r2SCAN run on glassy InGaZnO4, O atom (bonded to 1 In, 1 Ga and 1 Zn; 2.72 Å from the defect) at an O vacancy holding one H (charge -1; as H on metal; the missing O was bonded to 1 In, 2 Ga and 1 Zn; nearest metals Ga at 1.8 Å, Ga at 2.1 Å, In at 2.3 Å, Zn at 2.4 Å and In at 3.7 Å) (remark: such values missed their lab check; a learned potential made the glass; metals trap two of the electrons, and in HSE06 such forms are almost never as stable as charge +1) finished: C_Q(¹⁷O) = 3.81 MHz, EFG asymmetry parameter η = 0.82